Simulation summary

compound; case; method; alloy formation energy referenced to the corresponding InSbTe3 and InSbSe3 sheets [meV/atom]
In2Sb2TeSe5; sheet; PBEsol; 19.05